First-principles data

a fit to the RPA's screening (on r2SCAN's bands) run on zeta-Nb₂O₅ finished: screening parameter μ = 1.39 Å⁻¹